Computed values

According to RPBE, AlInPAs(11-20) (space group R3m) (d_slab = 6.1 Å) has an ionization potential of 5.2 eV. At the rev-vdW-DF2 level, rock-salt zinc monoxide(110) (space group Fm-3m) (d_slab = 15.1 Å) shows an ionization potential of 5.4 eV. Experiment gives ZnO (P63mc) an ionisation energy of 8 eV (approximate). According to GGA-PBEsol, a sheet of SnPtS4 has an ionization potential of 6.1 eV. At the r2SCAN+rVV10 level, tetragonal lanthanum orthovanadate(110) (space group I41/amd) (d_slab = 10.5 Å) shows an ionization potential of 7.4 eV. According to HSE06@PBE, a two-dimensional structure of Hf4Se3S5 (space group Cm) (3 ML) has an ionization potential of 6.4 eV. According to GGA-PBEsol, the (010) surface of Li2TiO3 (space group Immm) (3.9 Å film) has an ionization potential of 6.0 eV. At the r2SCAN+D3(BJ)-ATM level, the (010) surface of ScIn2Cu3O6 (space group C2/m) (4.9 Å film) shows an ionization potential of 4.6 eV. According to LDA, a two-dimensional structure of BiI3-type iron trichloride (2 ML) (remark: not the ground state) has an ionization potential of 7.3 eV. According to GGA-PBE, the (10-10) surface of wurtzite GaSb (space group P63mc) (3.8 Å film) has an ionization potential of 5.0 eV. In the lab, GaSb (F-43m) shows an ionisation energy of 4.8 eV (photoemission threshold). According to GGA-PBEsol, alpha-plumbous fluoride(010) (d_slab = 5.8 Å) has an ionization potential of 6.1 eV. According to WC, Ge2SeTe(010) (space group Cm) (d_slab = 8.1 Å) has an ionization potential of 4.9 eV. At the LAK level, a two-dimensional structure of YCl3 (yttrium trichloride) (space group C2/m) (2 ML) shows an ionization potential of 8.8 eV. At the HSE06@PBE level, Nb2CO2Se(100) (space group P21) (d_slab = 5.4 Å) shows an ionization potential of 5.5 eV. At the PBE+D3(BJ) level, a two-dimensional structure of ZrHf2S4Te2 (space group C2/m) (1-layer) shows an ionization potential of 5.5 eV. At the GGA-PBEsol level, a two-dimensional structure of BiSbSeTe2 (remark: doubtful) shows an ionization potential of 5.1 eV. According to HSE06, Zn5S4Te(100) (space group I-4m2) (d_slab = 5.9 Å) has an ionization potential of 5.6 eV. According to GGA-PBE, NaLuSSe(110) (space group I41md) (d_slab = 11.9 Å) has an ionization potential of 5.0 eV. According to LDA, a sheet of Sn2MgO3 (space group Cmme) (2 layers) has an ionization potential of 4.1 eV. According to GGA-PBE, a slab model of the (100) surface of ZrO2 (zirconium(IV) oxide) (around 9 angstroms thick, outermost zirconium swapped out for hafnium) has an ionization potential of 5.2 eV. According to LDA, Si3GeSn2(100) (space group Imm2) (d_slab = 8.2 Å, hydrogen termination) has an ionization potential of 4.4 eV. At the PBE0@PBE level, a (100) slab of strontium calcium hydride SrCaH4 (space group Pmn21) (d_slab = 5.6 Å) shows an ionization potential of 5.4 eV. At the r²SCAN level, In5NAs4(11-20) (space group R3m) (d_slab = 4.2 Å) shows an ionization potential of 5.5 eV. According to r2SCAN+D3(BJ), a (100) slab of aluminum gallium nitride AlGaN2 (space group P-4m2) (d_slab = 4.7 Å) has an ionization potential of 5.5 eV. At the GGA-PBEsol level, a (11-20) slab of cadmium zinc sulfide Cd2Zn3S5 (space group R3m) (d_slab = 7.8 Å) shows an ionization potential of 6.1 eV. According to GGA-PBEsol, a sheet of GeCrTe3 has an ionization potential of 4.9 eV. At the GGA-PBEsol level, Cd2SeTe(11-20) (space group P3m1) (d_slab = 4.4 Å) shows an ionization potential of 5.7 eV. At the r2SCAN+D3(BJ) level, a two-dimensional structure of Mo3W2S3Se7 (space group Cm) (1-layer) (remark: doubtful) shows an ionization potential of 5.7 eV. According to SCAN, rock-salt lithium bromide(001) (space group Fm-3m) (d_slab = 16.2 Å) has an ionization potential of 6.9 eV. According to optB88-vdW, Ge5SSe2Te2(010) (space group Cm) (d_slab = 8.0 Å) has an ionization potential of 5.0 eV. According to PBE+D3, a (11-20) slab of InN (indium mononitride) (d_slab = 7.2 Å) has an ionization potential of 5.4 eV. According to HSE06, the (110) surface of HgTe (space group F-43m) (9.2 Å film) has an ionization potential of 5.3 eV. In experiments on HgTe (F-43m), the ionisation energy is 5.5 eV (photoelectric threshold). At the HSE06 level, a (110) slab of InSb (indium monoantimonide) (d_slab = 6.9 Å) shows an ionization potential of 4.9 eV. Experiment gives the (110) surface of InSb (F-43m) an ionisation energy of 4.77 eV (single crystal, (110) face, photoelectric threshold).